Calculated properties

Calculations on MoTa$_2$ (P$\bar{3}$m1, #164) with MACE-MPA-0 (machine-learned potential) yield a bulk elastic modulus of 244 GPa.
With PET-OMAD-S (machine-learned potential), we obtain for Sc$_2$Y$_2$Ge$_2$N (I4/mmm, #139) a bulk elastic modulus of 92 GPa.
With PET-OMat-S (machine-learned potential), we obtain for SnFeAg$_2$SeS$_3$ (Pmn2$_1$, #31) (remark: not the ground state) a bulk elastic modulus of 52 GPa.
With PET-OMat-S (machine-learned potential), we obtain for SnNbTi$_2$ (Cmcm, #63) a bulk elastic modulus of 123 GPa.
Calculations on RbO4Br (Pnma) with GGA-PBEsol yield a bulk elastic modulus of 14 GPa.
Calculations on CdVI$_4$ (C2/m, #12) with MACE-MPA-0+D3(BJ) (machine-learned potential) yield a bulk elastic modulus of 18 GPa.
Calculations on Ru3Ir2Co (P-3m1) with GGA-PBEsol yield a bulk elastic modulus of 332 GPa.
Calculations on Ni$_3$AlRh$_4$Mo$_8$ (I4/mmm, #139) with PET-OMat-S (machine-learned potential) yield a bulk elastic modulus of 225 GPa.